First-principles data

1. PtSSe, ultrathin sheet, in-plane strain: +3%, biaxial: GFN1-xTB (tight binding) strain-induced change in total energy 15.26 meV atom⁻¹, average in-plane stress σ_2D (+ tensile, − compressive) 2.035 N/m